gas-phase reaction AlH3 + H2O → AlH2(OH) + H2
functional: ωB97M(2)//PBE0-D3(BJ)
remark: not checked against measurements
reaction enthalpy at 298 K: -127.7 kJ mol⁻¹

rutile SnO2 (P42/mnm), interstitial Ru, with the pure elements as reservoirs
functional: rev-vdW-DF2 with HSE06 band edges
remark: a lower state may be missing; an unsure finite-size correction; not checked against measurements
midgap formation energy: 1.60 eV
lowest-formation-energy charge state at midgap: 3 e

wurtzite gallium(III) nitride (P6_3mc), Pt_Ga center, charge 0, spin 3/2, about C3v symmetry, nucleus: Pt with 4 N at 2.09 to 2.10 Å, part of the defect and with the most spin
functional: DFT-HSE06
remark: transition-metal guests' couplings missed their lab check; much of the isotropic part may be the PAW potential's error; the orbital term is left out, and may be large
platinum-195 hyperfine interaction principal value of least magnitude: -1002 MHz
principal component of A(¹⁹⁵Pt) with the middle absolute value: -1008 MHz
largest-magnitude principal ¹⁹⁵Pt HFCC: -1008 MHz
core-polarization part of the isotropic ¹⁹⁵Pt hyperfine coupling: -882 MHz

fluorinated m-HfO2(-111) with 18.3 F/nm², reaction Hf* + 4 F* + NH3(g) → Hf vacancy + HfF4(NH3)(g) at a top Hf atom (originally bonded to already come out onto the surface, 6.3 Å from its site, and has 6 F), rebuilt surface geometry, in-plane cell area 1.31 nm²
functional: ωB97M-V//r2SCAN+rVV10
remark: not checked against measurements; the surface has many rebuilt forms, and lower ones may exist; the surface is metastable, as it has a lower form
overall reaction energy, normalised to the number of atoms removed: 1.84 eV

gas-phase ion-pair formation e⁻ + CoMe(CO) → Co(CO)⁺ + CH3⁻ + e⁻
functional: ωB97M-V//ωB97X-D3(BJ)
remark: not checked against measurements
thermodynamic threshold (T = 0 K): 9.37 eV

tetragonal CuHf2Sb3 (P-4m2), r2SCAN-relaxed structure
functional: DFT-HSE06
ρλ along the a axis at constant λ: 16.1 ×10⁻¹⁶ Ω m²
ρλ along the c axis at constant λ: 60.8 ×10⁻¹⁶ Ω m²
constant-mean-free-path ρλ (harmonic mean over the three principal axes): 21.3 ×10⁻¹⁶ Ω m²

orthorhombic (Pca2_1) Hf0.5Zr0.5O2(001) ferroelectric capacitor with Mo(110) electrodes at zero bias, abrupt single-domain model, ordered alloy of 8 cation layers, bcc Mo coherently strained to the film, cubic fluorite as the polarization reference, 1/2 ML of H added at the top interface (1 ML = one per outermost cation)
functional: PBEsol on r2SCAN+rVV10 geometries
remark: not checked against measurements
ΔΦBn (mean of top and bottom interfaces, up minus down polarization): 0.26 eV
Eup − E_down per unit area: -0.17 J/m2

gas-phase dissociative electron attachment e⁻ + TiCp(NH2)3 → Ti(NH2)3⁻ + Cp
functional: B2GP-PLYP-D3(BJ)//ωB97X-D3(BJ)
remark: not checked against measurements; a ground state's spin is unsure
thermodynamic threshold (T = 0 K): 3.80 eV